Computed values

Formula & Symmetry & Method & Remark & Result \\
\hline
Zr2TiNi4Sb4 & I-42m & DFT (r2SCAN) & signs depend on the cell's orientation & piezoelectric stress coefficient e14 -0.14 C/m²; piezoelectric stress coefficient e36 -0.10 C/m² \\
MnGeTeO6 & P312 & r2SCAN+U and HSE06 & signs depend on the cell's orientation & piezoelectric stress coefficient e14 -0.07 C/m²; piezoelectric stress coefficient e22 -0.02 C/m² \\
CdZnSeS & P3m1 & DFT (r2SCAN) & signs depend on the cell's orientation & piezoelectric stress coefficient e15 -0.12 C/m²; piezoelectric stress coefficient e22 0.28 C/m²; piezoelectric stress coefficient e31 -0.10 C/m²; piezoelectric stress coefficient e33 0.16 C/m² \\
Al2SiSe & I-42d & DFT (r2SCAN) & signs depend on the cell's orientation & piezoelectric stress coefficient e14 0.21 C/m²; piezoelectric stress coefficient e36 0.18 C/m² \\
Sn2Se3S & Pm & r2SCAN+rVV10 and r2SCAN & signs depend on the cell's orientation & piezoelectric stress coefficient e11 -0.03 C/m²; piezoelectric stress coefficient e12 0.00 C/m²; piezoelectric stress coefficient e13 0.00 C/m²; piezoelectric stress coefficient e15 0.00 C/m²; piezoelectric stress coefficient e24 -0.08 C/m²; piezoelectric stress coefficient e26 -0.02 C/m² \\
Ti-Ni-In-Bi compound Ti2Ni2InBi & I-42d & DFT (r2SCAN) & signs depend on the cell's orientation & piezoelectric stress coefficient e14 0.88 C/m²; piezoelectric stress coefficient e36 0.88 C/m² \\
Ba5(BO3)3Cl & C2221 & DFT (r2SCAN) & signs depend on the cell's orientation & piezoelectric stress coefficient e14 -0.03 C/m²; piezoelectric stress coefficient e25 -0.29 C/m²; piezoelectric stress coefficient e36 0.13 C/m² \\
KNiCl3 & P63cm & r2SCAN+U and HSE06 & signs depend on the cell's orientation & piezoelectric stress coefficient e15 -0.04 C/m²; piezoelectric stress coefficient e31 -0.02 C/m²; piezoelectric stress coefficient e33 -0.26 C/m² \\
AgAlTe2 (silver aluminum telluride) & Pmn21 & r2SCAN+rVV10 and r2SCAN & signs depend on the cell's orientation & piezoelectric stress coefficient e15 0.11 C/m²; piezoelectric stress coefficient e24 0.12 C/m²; piezoelectric stress coefficient e31 0.03 C/m²; piezoelectric stress coefficient e32 0.06 C/m²; piezoelectric stress coefficient e33 0.03 C/m² \\
AgAlSeS & Cc & DFT (r2SCAN) & signs depend on the cell's orientation & piezoelectric stress coefficient e11 -0.06 C/m²; piezoelectric stress coefficient e12 0.03 C/m²; piezoelectric stress coefficient e13 0.02 C/m²; piezoelectric stress coefficient e15 -0.30 C/m²; piezoelectric stress coefficient e24 0.32 C/m²; piezoelectric stress coefficient e26 0.04 C/m² \\
Ba4BiAsO & I4mm & r2SCAN+rVV10 and r2SCAN & signs depend on the cell's orientation & piezoelectric stress coefficient e15 0.08 C/m²; piezoelectric stress coefficient e31 -0.04 C/m²; piezoelectric stress coefficient e33 0.31 C/m² \\
Ge3Si13 & P1 & DFT (r2SCAN) & signs depend on the cell's orientation & piezoelectric stress coefficient e21 0.00 C/m²; piezoelectric stress coefficient e22 0.00 C/m²; piezoelectric stress coefficient e23 0.00 C/m²; piezoelectric stress coefficient e24 0.00 C/m²; piezoelectric stress coefficient e25 0.00 C/m²; piezoelectric stress coefficient e26 0.00 C/m² \\